4H-CSi (P63mc, hexagonal), vacancy–S complex (V(Si)–S(C)), 4H polytype, charge -1, spin 1/2, on the hexagonal site of C and the quasi-cubic site of Si, about C1 symmetry, nucleus: Si with 4 C at 1.84 to 1.91 Å, 1.84 Å from the atom with the most spin by PBEsol on HSE06 geometries -> spin density integrated over the atom's Voronoi cell 0.007 electrons
pristine Co(0001), Hf atom (bonded to 4 Br, and to 3 Co of the surface) of intact adsorbed HfBr4, coverage 1.19 per nm² by r2SCAN ΔSCF on r2SCAN+rVV10 geometries (remark: its lab check passed, but had no case like this; its calibration, in a metal, may not carry over; about the mean of a spin-split line; less sure for a transition metal in a compound) -> E_B(Hf 4f7/2) (E_F = 0, calibrated to one experimental line) 15.63 eV
SiO2 on the polar planes of SiC (4H polytype), C atom (bonded to 4 Si at 1.75 to 1.88 Å; 2.5 Å from the defect's centre; 1.6 Å into the 4H-SiC from the interface at the Si face (0001) of 4H-SiC) at a C dangling bond (backed by three Si, a C adatom over a second-layer C) with N in place of the C (charge 0; 0.3 Å into the amorphous SiO2 from the interface at the Si face (0001) of 4H-SiC) in a stack by HSE06 ΔSCF (remark: atoms' shifts narrowly missed their lab check; one small model of the interface; atoms move off their sites) -> C 1s core-level shift relative to the same atom in the defect-free structure 1.11 eV
ZrO2(-111) (monoclinic, hydroxylated, bridging OH at 4.5 nm⁻²), surface Zr atom (bonded to 6 O and H, and to C of the adsorbate; 1.3 Å below the adsorbate-free surface's top heavy atom) beside intact adsorbed InMe3, coverage 0.75 per nm² by HSE06 ΔSCF on r2SCAN+rVV10 geometries (remark: its lab check passed, but had no case like this; a bond of the surface opens; less sure for a transition metal in a compound) -> ΔBE(Zr 3d5/2) vs. the substrate peak 0.34 eV
neutral aqueous hydrolysis of Ge(OH)3–OGe(OH)3 (a cluster mimicking GeO2) at the Ge–O bond, 1 further explicit water, in pure water, associative path by ωB97M-V/SMD//B3LYP-D4 (remark: this method missed its lab check) -> Gibbs free energy of the reactant complex relative to the separated reactants at 25 °C 10.6 kJ mol⁻¹, ΔG of the adduct intermediate with respect to the separate reactants at 25 °C 29.9 kJ mol⁻¹, Gibbs energy change from the separated reactants to transition state 2 (Ge–O bond scission accompanied by 2 hydrogen transfers) at 25 °C 71.4 kJ mol⁻¹, free energy of the product complex with respect to the isolated reactants at 25 °C 18.5 kJ mol⁻¹
a-InGaO (In:Ga = 2:1), In atom (bonded to 5 O at 2.06 to 2.24 Å) (the higher in coupling of 2 such), defect-free, quenched sample 4 by LAK on r2SCAN geometries (remark: such values missed their lab check, which had only other elements; a learned potential made the glass) -> C_Q (e²qQ/h) of ¹¹⁵In 330 MHz
bare α-Al2O3(0001), reaction WCl5 → WCl4* + Cl* (dissociative adsorption), 1.37 nm² cell by transition-state theory on rev-vdW-DF2//r2SCAN+rVV10 (remark: r2SCAN+rVV10 missed its lab check on barriers) -> log10(k_f/s⁻¹) at 100 °C starting from the adsorbed pre-reaction complex 9.3, log10(k_f/s⁻¹) at 200 °C starting from the adsorbed pre-reaction complex 9.9, log10(k_f/s⁻¹) at 300 °C starting from the adsorbed pre-reaction complex 10.3, log10(k_f/s⁻¹) at 400 °C starting from the adsorbed pre-reaction complex 10.6
tetragonal perovskite BaO3Ti, Pt interstitial (Pt(i)) by HSE06 (remark: the perfect host is probably unstable at 0 K; a lower state may be missing; spin-orbit coupling matters here, and is left out; less sure for a partly filled d or f shell; the host's gap is unsure; this method missed its lab check) -> transition level ε(3+/2+) measured from the VBM 0.50 eV, transition level ε(3+/2+) measured down from the CBM 2.85 eV
initially bare GaAs(110), after adsorbing 4.4 HBr per nm², 1.35 nm² cell by HSE06//r2SCAN+rVV10 (remark: r2SCAN+rVV10 missed its lab check on level shifts) -> vacuum level shift relative to the unmodified surface, referenced to the electrostatic potential deep in the slab 0.99 eV
initially bare Si(100), with buckled dimers (p(2×2)), then modified (added HCl: 6.8 per nm²), recoil ejection of H from the surface, kick along the outward normal to the H atom, which has 1 H-Si bond to the surface and lies 1.87 Å below the highest atom, 1.18 nm² cell at 0 K by r2SCAN molecular dynamics (remark: this method missed its lab check on differences between elements' cohesive energies; from the kinematics of one elastic head-on hit from behind, so not a sputtering threshold) -> He ion energy required to give the threshold recoil in a head-on elastic collision 5.90 eV, Ne ion energy required to give the threshold recoil in a head-on elastic collision 20.9 eV, Ar ion energy required to give the threshold recoil in a head-on elastic collision 39.5 eV, Kr ion energy required to give the threshold recoil in a head-on elastic collision 80.7 eV, Xe ion energy required to give the threshold recoil in a head-on elastic collision 125 eV, knock-on threshold (incident electron energy) 1.74 keV
a-InZnO (In:Zn = 5:1), O atom (bonded to 3 In; 2.97 Å from the defect) at an O vacancy (charge 0; the missing O was bonded to 3 In; nearest metals In at 1.7 Å, In at 1.8 Å, In at 2.1 Å, In at 3.5 Å and In at 3.8 Å) by r2SCAN (remark: such values missed their lab check; a learned potential made the glass; it may ionize in a larger cell) -> ¹⁷O C_Q 5.49 MHz, asymmetry parameter η of the electric field gradient tensor 0.47
single Ag adatom on monolayer h-BN under 1.5% of biaxial tension by r2SCAN+rVV10 -> nearest B neighbor distance in the transition-state geometry of the most favorable hop 2.73 Å, height above the topmost atom of the clean surface at the saddle point of the lowest-barrier hop 2.71 Å, Bader charge in the transition state (TS) of the easiest hop 0.01 e, Hirshfeld spin moment (absolute value) of the diffusing adatom at the top of the lowest hopping barrier 0.84 μ_B
rhombohedral YOF (R-3m), Pt on Y's site by r2SCAN (remark: the spin is unsure) -> number of unpaired spins in charge state +3 0.0, number of unpaired spins in charge state +2 1, number of unpaired spins in charge state 0 1, number of unpaired spins in charge state -1 0.0, number of unpaired spins in charge state -3 0.0, local magnetic moment on the Pt atom in charge state +2, within its PAW sphere 0.43 μ_B
amorphous phase of In-Ga-Zn-O with 1:1:2 cation stoichiometry, H atom (neighbours Zn at 1.85 Å (which has 3 O), In at 1.95 Å (5 O), Zn at 1.99 Å (3 O); nearest O at 2.56 and 2.62 Å) at an O vacancy holding one H (charge -1; as H on metal; the missing O was bonded to 2 In and 2 Zn; nearest metals Zn at 1.7 Å, Zn at 2.0 Å, In at 2.1 Å, In at 2.1 Å and In at 3.1 Å) by HSE06 on r2SCAN geometries (remark: such values missed their lab check, which had only other elements; a learned potential made the glass; it may ionize in a larger cell; metals trap two of the electrons, and in HSE06 such forms are almost never as stable as charge +1) -> quadrupolar coupling C_Q(²H) -0.032 MHz, asymmetry parameter η of the electric field gradient tensor 0.38
Al(CH3)3 adsorbate on the Al3Sc(111) slab with mixed Al–Sc termination and a pre-existing Br adlayer of 7.7 atoms/nm², 1.16 nm² cell by rev-vdW-DF2 -> sum of net atomic Bader charges over the adsorbate -0.01 e, ΔΦ_ads 0.20 eV, harmonic ν_max of the adsorbate 3001 cm⁻¹
cubic Al2Sc (Fd-3m, cubic), suspended 0.95 nm diameter [110]-oriented nanowire, 21 atoms per repeat, as Al14Sc7, 300 K, current along the wire, by projection on atomic spheres by r2SCAN (remark: magnetic here, unlike the bulk, perhaps spuriously; another spin state competes) -> ballistic conductance projected onto the under-coordinated atoms, normalised to the total 82.0 %